First-principles data

Formula, Symmetry, Case, Functional, Remark, Result
"amorphous Si2N2O surface with 1.7 NH2/nm², 3.4 OH/nm² and 3.4 NH/nm²", -, "etch step (*NH)(*O)Si(OH)2 + H2O(g) → (*NH)Si(OH)3 + *OH (H2O breaking the Si-O back bond, with a neighbouring group of the surface as the proton's relay; once the site has reacted with 1 H2O), reacting Si initially has nearest neighbors O at 1.62, 1.63 and 1.66 Å and N at 1.71 Å and loses its bond to the one at 1.66 Å, 1.18 nm² cell", rev-vdW-DF2//r²SCAN+rVV10, "not checked against measurements; one patch of a glass that a learned potential made; one site of one small amorphous model; the surface is metastable, as it has a lower form", reactant adsorption energy (negative if bound) -0.73 eV; product energy relative to the separated reactants at the best site found -0.22 eV
amorphous indium-gallium oxide (1:2 In:Ga), -, "Ga atom (neighbours O at 1.83, 1.83 and 1.91 Å; nearest metal Ga at 2.68 Å; 4.28 Å from the defect) with the most spin in its sphere at an O vacancy holding one H (charge 0; as H on metal; the missing O was bonded to 4 Ga; nearest metals Ga at 1.7 Å, Ga at 2.0 Å, Ga at 2.1 Å, Ga at 2.1 Å and Ga at 3.3 Å)", DFT-r2SCAN, not checked against measurements; a learned potential made the glass; this method's Ga and In couplings were 30 to 70% too small in two measured radicals; the isotropic part lacks core polarization; this form is never the stable one in HSE06, isotropic hyperfine parameter for ⁶⁹Ga 1549 MHz; ⁶⁹Ga principal HFCC (smallest in magnitude) 1479 MHz; ⁶⁹Ga hyperfine tensor eigenvalue of second-largest magnitude 1485 MHz; principal ⁶⁹Ga hyperfine coupling constant of largest magnitude 1683 MHz
α-cristobalite SiO2(101) surface with 4.9 single silanol groups per nm², -, "band of the Si-O stretch of OH bonded to Si (the higher in wavenumber of 2 such; one mode per cell) at the reacting site after the step O-H* + Hf(MeCp)2Me(OMe) → O-Hf(MeCp)Me(OMe)* + MeCpH, A_cell = 1.6 nm²", r²SCAN+rVV10, the product may have lower forms, average length of the stretching bonds 1.614 Å; bond-parallel Cartesian force constant k_∥ between the two bonded atoms 28.2 eV/Å²
amorphous In-Ga oxide (In:Ga = 3:1), -, "H atom (of a hydroxyl; nearest O at 0.973 and 1.98 Å; its O has Ga at 2.05 Å (which has 6 O), In at 2.15 Å (6 O)) at interstitial H (charge +1; as a hydroxyl; nearest metals Ga at 2.2 Å, In at 2.6 Å, In at 3.0 Å, Ga at 3.1 Å and In at 3.2 Å)", HSE06 on r²SCAN geometries, "such values missed their lab check, which had only other elements; a learned potential made the glass", C_Q (e²qQ/h) of ²H 0.276 MHz; EFG tensor asymmetry 0.07
Ti5Si3, P63/mcm, "V on Ti's site, the lowest of the inequivalent sites", DFT-r2SCAN, not checked against measurements, "defect formation energy of dissolved V, chemical potentials fixed by bulk V and bulk Ti 0.04 eV"
Ge dangling bond (Ge_3≡Ge•) with added F near the GeO2/Ge(001) interface, -, "in the germanium, 0.8 Å away from interface 1", DFT-HSE06, one site in one model, "spin-only total magnetic moment of the supercell, charge state 0 0.00 μB; shortest bond length of the F atom, to Ge, charge state 0 1.744 Å; intrinsic atomic orbital (IAO) partial charge of F in charge state 0 -0.52 e"
W(110) with one threefold-site O atom per two top-layer W atoms (2×1 periodicity), -, "C atom (in C6H18HfN3; bonded to 3 H and N; one of 6 alike) of the adsorbed product of the step Hf(NMe2)4 → Hf(NMe2)3* + NMe2*, adsorbate coverage of 0.88 per nm²", r²SCAN ΔSCF on r²SCAN+rVV10 geometries, not checked against measurements; the product may have lower forms, "core-level C 1s binding-energy shift (relative to C bonded to 3 H and N in gaseous Hf(NMe2)4, a mean over 8 such atoms, after adding the adsorbate-free surface's work function) -0.53 eV; initial-state part of the C 1s shift (relative to C bonded to 3 H and N in gaseous Hf(NMe2)4, a mean over 8 such atoms, after adding the adsorbate-free surface's work function) 1.36 eV; final-state (screening) part of the C 1s shift (relative to C bonded to 3 H and N in gaseous Hf(NMe2)4, a mean over 8 such atoms, after adding the adsorbate-free surface's work function) -1.89 eV"
"GaN(10-10), with one F on each top Ga and one H on each top N", -, "etch step *GaF + HF(g) → *GaF-F + H (on 1 N) (HF splitting its H-F bond), 0.99 nm² cell", r²SCAN+rVV10, -, product Ga-F bond length (new bond) 1.78 Å
SiHCl3* dissociation into SiHCl2* and Cl* on the Si-terminated (112) surface of tetragonal MoSi2 with 14.5 preadsorbed F atoms per nm², -, lateral cell area: 1.24 nm², rev-vdW-DF2, "not checked against measurements; the surface itself rearranges; the layer rearranges into a higher form than its reference, and a lower one may exist; an adsorbed state may be short-lived; the layer has a lower arrangement that the search missed; may include a further rebuilding of the surface", energy of reaction with all species adsorbed separately 0.70 eV
(100) surface of Si0.5Ge0.5 in the 2×1 reconstruction with one H at each end of every dimer, -, "etch step (*GeH)(*Si)2SiH + F2(g) → (*GeH)(*Si)SiHF + *SiF (F2 breaking the Si-Si back bond), silicon atom with starting bonds of 1.49 Å to hydrogen, 2.35 and 2.36 Å to silicon and 2.46 Å to germanium, losing the 2.36 Å bond, 1.22 nm² simulation cell", r²SCAN+rVV10, not checked against measurements; one random arrangement of the alloy, ΔE (separated reactants → product) -7.06 eV
perovskite SrTiO3 with 1 Bi for Sr and 1 Na for Sr in 8 formula units, -, "lowest arrangement found, stress-free, space group P1, pseudocubic axes a ≤ b ≤ c, single domain at 0 K and fixed strain", DFT-PBEsol, "the same calculation in r2SCAN+rVV10 missed its lab check; functionals give different space groups; seems to include a switch that may be irreversible; the cell is polar, so this may be a frozen ferroelectric's response; omits the quantum motion that keeps real SrTiO3 non-polar", "effective dielectric constant along the b axis over a ±1 MV/cm field range 294; ΔP_b at 1 MV/cm (stiffer polarity) 9.74 μC/cm2; energy storage density at 1 MV/cm along b, in the stiffer direction 4.48 J/cm³; induced polarisation along the b axis at 1 MV/cm (softer polarity) 42.18 μC/cm2; energy stored per unit volume in a 1 MV/cm field along the softer of the ±b directions 5.08 J/cm³"
ordered Hf0.5Zr0.5O2, Pc, "(Va_O–Si_Hf) defect complex, ferroelectric orthorhombic phase with alternating (001) planes of Hf and Zr, q = +1, S = 1/2, at the O site neighboring 2 Hf and 2 Zr at 2.19 Å on average, near-C1 symmetry", PBEsol on HSE06 geometries, this charge is never the stable one, N↑ − N↓ summed over all Hf atoms 0.28 electrons; N↑ − N↓ summed over all O atoms 0.31 electrons; N↑ − N↓ summed over all Si atoms 0.00 electrons; N↑ − N↓ summed over all Zr atoms 0.41 electrons
A-type La2O3, -, "(Y_La–Al_La) defect complex, charge -1, spin 1/2, about Cs symmetry, nucleus: Y with 7 O at 2.20 to 2.99 Å and 1 Al at 3.19 Å, part of the defect and with the most spin", PBEsol on HSE06 geometries, the isotropic part lacks core polarization, A_iso(⁸⁹Y) -9.19 MHz; anisotropic ⁸⁹Y hyperfine parameter b (A∥ = a + 2b) -1.16 MHz
(100)-oriented Si slab with a 2×1 reconstruction and every dimer atom singly terminated by Br, -, "recoil ejection of SiBr from the surface, one run with SiBr recoiling as a unit at an initial 17.36 eV along the outward normal, bound to the surface by 3 Si–Si bonds, its Si starting 2.10 Å below the uppermost atom, 1.18 nm² supercell at 0 K", r²SCAN molecular dynamics, -, maximum slab-atom displacement d_max as the SiBr clears the surface 0.50 Å
reaction RhF5* → RhF4* + F* on Si-terminated MnP-type RhSi(011) (axes b < a < c) precovered with 7.6 F per nm², -, lateral cell area: 1.58 nm², optB88-vdW//rev-vdW-DF2, "the same calculation in rev-vdW-DF2 missed its lab check on clean surfaces' barriers; the surface itself rearranges; the layer rearranges into a higher form than its reference, and a lower one may exist; the search may have missed a lower arrangement of the layer; the clean surface's value is doubtful", "transition-state energy relative to that on the clean surface, both referenced to the gas phase 2.57 eV"
cubic diamond (C), -, "In_C, charge +1, spin 1, about C3v symmetry, nucleus: C with 4 C at 1.51 to 1.55 Å, 2.27 Å from the atom with the most spin, mean of 3 alike", r²SCAN on HSE06 geometries, in a test radical the isotropic part was over 25% off the all-electron value, isotropic ¹³C hyperfine coupling constant 10.5 MHz; ¹³C anisotropic hyperfine parameter b (A∥ = a + 2b) 2.34 MHz
cubic Al1 Ru1, Pm-3m, "randomly located boron interstitial defects (B_i), c = 11.8/100 per lattice site", DFT-PBEsol, -, crystallographic density D_x 7.55 g cm⁻³; volume change relative to the perfect crystal with the same number of lattice sites (uncertainty at least 0.5 percentage points) 8.9 %
c-BN, -, "(Va_B–C_B) defect complex, charge -1, spin 1/2, about Cs symmetry, nucleus: N with 4 B at 1.56 to 1.59 Å, 2.44 Å from the atom with the most spin, mean of 2 alike", DD-PBE0 on HSE06 geometries, -, a_iso(¹⁴N) 7.94 MHz; axial part b of the ¹⁴N hyperfine interaction (A∥ = a_iso + 2b) 2.56 MHz; ¹⁴N nuclear quadrupole coupling constant 0.15 MHz; Voronoi atomic spin population ρ 0.040 electrons
Rh atom inserted into amorphous TiSi2O6, -, "q = +1 e, Fermi level in mid-gap, arithmetic mean over the global-minimum sites of the cells", r²SCAN+rVV10 on r²SCAN geometries, not checked against measurements; a learned potential made the glass; the glass settled further in some cells, solution energy referenced to bulk Rh 1.81 eV; solution energy relative to a free Rh atom -3.98 eV
amorphous phase of In-Ga-Zn-O with 3:1:1 cation stoichiometry, -, "O atom (bonded to 2 In and 1 Ga; 2.74 Å from the defect) at interstitial H (charge -1; as H on metal; nearest metals In at 1.7 Å, Ga at 2.4 Å, Ga at 2.9 Å, In at 2.9 Å and In at 3.2 Å)", LAK on r²SCAN geometries, such values missed their lab check; a learned potential made the glass; usually not the lowest form at this charge, ¹⁷O quadrupolar coupling constant C_Q -3.09 MHz
monoclinic (P21/c) Hf0.5Zr0.5O2 with Y on 6.25% of the cation sites and P on 6.25% of the cation sites, -, "stress-free, one quasi-random Hf14Zr14Y2P2O64 cell", DFT (LDA), not checked against measurements, ε_∞ (mean) 4.92
m-HfO2, -, "(Li_i–Y_Hf) defect complex, charge +1, spin 1/2, about C1 symmetry, nucleus: Hf with 7 O at 2.04 to 2.20 Å, 2.1 Å from the atom with the most spin", DFT-HSE06, "a lower, rearranged state exists; the isotropic part lacks core polarization", smallest-magnitude principal value of the ¹⁷⁷Hf hyperfine tensor -19.3 MHz; principal component of A(¹⁷⁷Hf) with the second-largest magnitude -20.7 MHz; ¹⁷⁷Hf principal hyperfine coupling constant (largest in magnitude) -22.3 MHz
"HF-induced Si-Cl cleavage in Si(SiH3)3-Cl (halogen-etched Si cluster model, aqueous)", -, "explicit solvation by 3 further H2O, 1 mol dm⁻³ etchant, by an associative mechanism", PBE0-D3(BJ)/SMD//B3LYP-D4, this method missed its lab check, "relative Gibbs energy of the pre-reactive complex (25 °C, separated reactants as zero) 29.3 kJ mol⁻¹; ΔG at 25 °C from the separated reactants to the first transition state (Si–F bond formation with hydrogen transfer) 32.6 kJ mol⁻¹; Gibbs free energy change for forming the intermediate adduct from the separated reactants at 25 °C 19.1 kJ mol⁻¹; ΔG_PC relative to isolated reactants (T = 25 °C) 3.1 kJ mol⁻¹"
Y-doped wurtzite AlN with Y on 33.3% of cation sites, -, "film orientation (0001), biaxial strain +1%, one Al32Y16N48 SQS, switching path: uniform, via layered hexagonal", DFT (LDA), the same calculation in r2SCAN+rVV10 missed its lab check; real films switch at far lower fields, "intrinsic coercive field from the maximum slope of the switching path, forward 24.0 MV/cm; intrinsic coercive field for backward switching, from the steepest slope of the energy path 24.2 MV/cm"